Ag2MnGeTe4 (I-42m) was studied in DFT (r2SCAN), where its net moment equals 0.0 μB/atom.